crystal; case; method; remark; ¹⁷O quadrupole coupling C_Q (eQV_zz/h) [MHz]; asymmetry parameter η of the electric field gradient tensor
a-InGaZnO₄ (cooling rate 3 K/ps); O atom (bonded to 2 Ga and 2 Zn at 1.85 to 2.13 Å), pristine structure from quench run 5; r²SCAN; "such values missed their lab check; a learned potential made the glass"; -3.44; 0.50